Formula; Case; Functional; Remark; Result
a free-standing (001) film of 8 cation layers cut from polar orthorhombic (Pca21) ZrO2; polar axis c, with 1 × (OH⁻ added on the positive face and H⁺ added on the negative face) per 27 Å² cell; r2SCAN+rVV10; not checked against measurements; "mean QTAIM charge of the cations in cation plane 1 from the surface at the positive end of the polarization 2.64 e; mean QTAIM charge of the cations in cation plane 2 from the surface at the positive end of the polarization 2.68 e; mean QTAIM charge of the cations in cation plane 3 from the surface at the positive end of the polarization 2.68 e; mean QTAIM charge of the cations in cation plane 4 from the surface at the positive end of the polarization 2.68 e; mean QTAIM charge of the cations in cation plane 5 from the surface at the positive end of the polarization 2.68 e; mean QTAIM charge of the cations in cation plane 6 from the surface at the positive end of the polarization 2.68 e"
freestanding (1̄11)-oriented monoclinic Hf₀.₅Zr₀.₅O₂ (P21/c) thin film with a thickness of 5 cation layers; alternating Hf and Zr planes, +3% biaxial strain, clean surfaces; r2SCAN+rVV10; not checked against measurements; "mean QTAIM charge of the cations in cation plane 1 from the surface (top and bottom averaged) 2.64 e; mean QTAIM charge of the cations in cation plane 2 from the surface (top and bottom averaged) 2.67 e; mean QTAIM charge of the cations in cation plane 3 from the surface (top and bottom averaged) 2.67 e"
a free-standing (110) film of 5 cation layers cut from polar orthorhombic (Pca21) HfO2; polar axis c, bare; r2SCAN+rVV10; not checked against measurements; "mean cation Bader charge QB in cation layer 1 from the higher-vacuum-level side 2.57 e; mean cation Bader charge QB in cation layer 2 from the higher-vacuum-level side 2.65 e; mean cation Bader charge QB in cation layer 3 from the higher-vacuum-level side 2.66 e; mean cation Bader charge QB in cation layer 4 from the higher-vacuum-level side 2.65 e; mean cation Bader charge QB in cation layer 5 from the higher-vacuum-level side 2.58 e"